Computed values

Formula  Space group  Functional  Calculated onset energy in excess of the band gap E<sub>g</sub> [eV]  Threshold energy for direct absorption of 10 per micrometer [eV]  589 nm absorption coefficient due to k-conserving transitions [per μm]  Photovoltaic efficiency limit of a 0.5 μm film from direct optical transitions [%]
Tl2SnSeS  P21/m  r²SCAN+rVV10 shifted to the HSE06 gap  0.13  1.61  24  21.9
TaBaH<sub>7</sub>  P2<sub>1</sub>, #4  r²SCAN shifted to the HSE06 gap  0.54  2.91  0.059  10.9